[r2SCAN] C14 TaCo2 [P63/mmc], Sc substituting for Ta, 1 in 12: density of states within about 0.4 eV of the Fermi level = 1.168 states/eV per atom, spin polarisation near the Fermi level = -16.40 %, net spin moment of the cell = 36.55 μB, largest spin moment on one atom = 1.696 μB
[PBEsol] Pd2Au4In3, (001) film, about 8 Å thick (on the ordered crystal's own axes), with Ga for the outermost In: mean distance to the nearest neighbour = 2.665 Å, height between the outermost atoms = 6.908 Å, distance from a replaced site to the nearest atom of the rest of the film = 2.529 Å
[LDA] t-hafnium oxide, point defect Co_Hf, x_Co = 25% (remark: doubtful: the moment doesn't fit the electron count, so bands are partly filled on this k-mesh): net spin moment of the cell = 4.764 μB, largest spin moment on one atom = 2.971 μB
[LDA] CdHg2SeTe2 [Cmc21], (100) surface, 6.7 Å film: electron affinity = 4.35 eV
[HSE06] (010) Ti2Nb2CN3 surface [C2/m, No. 12], 4.6 Å thick layer: density of states within about 0.2 eV of the Fermi level = 0.365 states/eV per atom
[PBEsol] Ta2MoGe2Si4 [C2, No. 5]: volume = 14.5 Å³ per atom
[HSE06] (010) InGa4As4Sb surface [Imm2, No. 44], 8.3 Å thick layer: ionization energy = 5.03 eV
[HSEsol] (010) Ga2Si2O7 surface [P21/c, No. 14], 9.4 Å thick layer: calculated smallest direct gap = 4.502 eV
[rVV10] MgMn2Cl6 [C2/m, No. 12] (remark: not the ground state): bulk modulus = 26 GPa
[r2SCAN+SOC] (001) LaPdSn2 surface [Cmcm, No. 63], 6.9 Å thick layer: work function = 4.00 eV
[PBEsol] tetragonal pentavanadium trisilicide: density of states within about 0.4 eV of the Fermi level = 0.762 states/eV per atom
[evGW0@r2SCAN] rhombohedral arsenic telluride (remark: doubtful): calculated widest gap near the Fermi level = 0.432 eV, calculated gap between filled and empty levels = 0.432 eV; vs experiment: As2Te3 (amorphous): optical gap = 0.82 eV (298 K, Tauc extrapolation, quadratic law, optical absorption)
[PBEsol] (010) Sr3RuC4 surface [C2/m, No. 12], 3.7 Å thick layer: electron affinity = 1.60 eV
[PBEsol] Au2Ag2Ga [C2/c]: lattice constant b = 5.105 Å, density = 13.60 g/cm³, mean distance to the nearest neighbour = 2.752 Å, mean distance from Ga to its 12 nearest neighbours = 2.865 Å
[HSE06] Co4ZnGa3 [P4/mmm], (110) surface, 10.0 Å film: calculated band gap = 0.00 eV
[PET-OMat-S (machine-learned potential)] SrCrNiP2 [I-4m2, No. 119], point defect Ti_Cr, 1-in-5 replacement: substitution energy = -0.83 eV
[PBEsol] SnGe3C2 [P3m1, No. 156], neutral point defect v_Ge (site 1 of 3), 24-atom supercell: density of states within about 0.4 eV of the Fermi level = 0.211 states/eV per atom
[PET-OMat-S (machine-learned potential)] NaIrPb2O6 [R3], neutral H interstitial, 40-atom cell, from the pure elements: formation energy = -0.77 eV
[HSE06] Fr6Ga8Sn [Cm], close pair: calculated gap between filled and empty levels = 0.000 eV
[PBEsol] Al4CO4 (aluminum tetraoxycarbide) [Cmc21, No. 36], point defect As_C, 1-in-6 replacement: substitution energy = 2.78 eV
[PBEsol] (010) Ge4S2SeTe surface [P21/m, No. 11], 5.9 Å thick layer: electron affinity = 4.18 eV
[HISS+SOC] TiMo3Al12 [Cm, No. 8] (remark: doubtful: the average over energy may be far from the value at the Fermi level itself, and can even change the other way): density of states within about 0.4 eV of the Fermi level = 0.285 states/eV per atom
[HSE06] Y4SnSbS2 [P2/m, No. 10]: calculated band gap = 0.00 eV
[vdW-DF-C09] In2TiF6 [C2/m, No. 12], point defect S_F (site 1 of 2), 1-in-18 replacement: calculated widest gap near the Fermi level = 0.868 eV, calculated gap between filled and empty levels = 0.000 eV